With DFT-r2SCAN, we obtain for a Mn_In center in zinc-blende indium monophosphide (F4̄3m) (total magnetization (μB): 4 for q = 0, 5 for q = -1) (remark: depends on the cell's size; this method missed its lab check) a (-/0) defect level above the top of the valence band of 0.19 eV and a (-/0) defect level below the bottom of the conduction band of 0.84 eV. Experimentally, InP (F-43m) has a defect level above the valence band of 0.25 eV (for Mn, acceptor, DLTS) and a defect level above the valence band of 0.2 eV (for Mn, single acceptor (0/-)).